| compound | symmetry | case | method | remark | result |
|---|---|---|---|---|---|
| TmOBr | P4/mmm | - | HSE06 | 4f levels left out | calculated direct band gap 2.96 eV |
| K$_{3}$LiSiO$_{4}$ | C2 | - | r²SCAN | - | calculated direct band gap 4.13 eV |
| Hg$_{3}$Re$_{2}$O$_{8}$ | P-1 | non-spin-polarized | r2SCAN+rVV10 | - | calculated direct band gap 1.90 eV |
| Ti$_{2}$GeO$_{6}$ | C2 | - | HSE06 | - | calculated direct band gap 5.61 eV; volumetric mass density 2.74 g/cm3; decomposition energy (negative if stable) 51 meV per atom |